DFT results

## NiV (space group Pm-3m)
LDA results
net moment: 0.00 μB/atom

## AlMg₂B₆ (space group R3̄m)
PET-OMAD-S (machine-learned potential) results
volume: 9.0 Å³/atom